DFT results

| formula | symmetry | system | method | result |
|---|---|---|---|---|
| Ca₂Ag | I4/mmm | - | HISS | calculated VBM–CBM gap 0.0 eV |
| La₄PdAg₃ | Pmm2 | neutral lanthanum self-interstitial, 32-atom simulation cell | r2SCAN meta-GGA | electronic density of states near the Fermi level (within about 0.4 eV) 0.923 states/eV per atom |